Simulation summary

## BeCu2S4Sn (I-4)
LDA results
volume: 17.5 Å³ per atom

## Au2F6Ra (Immm)
PET-MAD-S 1.6 (machine-learned potential) results
volume: 17.8 Å³ per atom

## CdCl6KRbSn (R3)
vdW-DF3-opt2 results
volume: 29.3 Å³ per atom

## Al4InSb5 (I-4)
LDA results
volume: 29.3 Å³ per atom

## Ta2Zr5 (I4/mmm)
PET-MAD-S 1.6 (machine-learned potential) results
volume: 21.9 Å³ per atom

## Ba2SrZn (P4mm)
r²SCAN results
volume: 46.6 Å³ per atom

## Zn5S4Te (P3m1)
PBEsol results
volume: 20.8 Å³ per atom

## Fe3Mn5N2 (I4/mmm)
r²SCAN results
volume: 11.9 Å³ per atom

## Ag2Rb2SeTe (P-6m2), (10-10) plane strained biaxially by -3%
vdW-DF3-opt2 results
volume: 30.3 Å³ per atom

## titanium arsenide (P63/mmc), pressure: 2.5 GPa
LDA results
volume: 16.1 Å³ per atom

## AgBa2LiP2 (C2/m)
r²SCAN results
volume: 25.9 Å³ per atom

## Al3Bi2GaP2 (R3m), (0001) plane strained biaxially by +1.5%
MACE-MPA-0 (machine-learned potential) results
volume: 26.8 Å³ per atom